With LAK, we obtain for Si2GeSn in Cm a ΔHf of 0.60 eV per atom.
Calculations on A15 Ti3Ir with HSE12s (remark: without LO-TO splitting) yield a maximum zone-center phonon frequency (no LO-TO splitting) of 333 cm⁻¹.
With PBEsol, we obtain for Ta2WO8 in Cm (+2.25% biaxial strain in the (001) plane, other dimensions held) a strain energy of 23.99 meV per atom and a mean in-plane stress (negative in compression) of 11.82 GPa.
With HSE06, we obtain for Cd2C3 in C2/m (on the lattice of Mg2C3) a calculated minimum vertical band gap of 2.077 eV.
With HSE06, we obtain for KRbLaBiSe4 in P2/m a calculated band gap of 2.39 eV.
With SCC-DFTB (tight binding), we obtain for Si (silicon) in C2/m a calculated minimum vertical band gap of 1.143 eV. As measured, Si (diamond, Fd-3m) has a smallest direct gap of 3.4 eV (approximate).
Calculations on PbZn3Se4 in P-43m (on the lattice of PbZn3S4) with optB88-vdW (remark: doubtful: the pseudopotential, basis or grid may have caused an error) yield a min. optical phonon freq. at Γ (imag. as negative) of -167.4 cm⁻¹.
Calculations on Mg3Zn2O5 in R-3m with GAM yield a calculated minimum vertical band gap of 2.835 eV.
With RPA@PBEsol, we obtain for Cu2NiPt in P4/mmm (remark: doubtful: it includes the strain energy of another functional's geometry) a ΔHf of -0.10 eV per atom.
With r2SCAN, we obtain for LiH3O2 in C2/m a calculated band gap of 5.57 eV.
With r2SCAN+D3(BJ), we obtain for Hf2Zr2Se3S2Te3 in Pm a ΔHf of -1.43 eV per atom.
Calculations on NbFePt2 in P4/mmm with LDA yield a calculated band gap of 0.00 eV.
With r2SCAN, we obtain for InCdGaF6 in P312 (+2.4% biaxial strain in the (0001) plane) (remark: without LO-TO splitting) a maximum zone-center phonon frequency (no LO-TO splitting) of 497 cm⁻¹.
Calculations on Cu3Si (tricopper silicide) in Pm-3m with optB88-vdW yield an average volume per atom of 12.2 Å^3/atom.
With r2SCAN, we obtain for Nb3Ta2Mo in Amm2 a room-temperature resistivity of 19.4 μΩ cm.
Calculations on SrCa3Te2S2 in Cmmm with r2SCAN yield a mean clamped-ion dielectric constant of 5.167 and a static refractive index n(0) averaged over directions of 2.273.